Computed values

We ran DFT-LDA on AsCNbZr [P-3m1, trigonal] (P-3m1 atomic arrangement with 15% mixed pairs) (remark: doubtful: it includes the strain energy of another functional's geometry) and found that its energy relative to the P-3m1 order with 10% unlike pairs is 30.90 meV/atom.